C2H8Co3O10S2 (P2_1/c) / r2SCAN+rVV10 / mean atoms-in-molecules (AIM) basin volume for Co 9.4 Å³ / mean atoms-in-molecules (AIM) basin volume for H 3.8 Å³ / mean atoms-in-molecules (AIM) basin volume for C 8.8 Å³ / mean atoms-in-molecules (AIM) basin volume for O 14.2 Å³ / mean atoms-in-molecules (AIM) basin volume for S 5.1 Å³
Nb5CrRu4 (P4/mmm) / DFT (r2SCAN) / heat of formation -0.20 eV/atom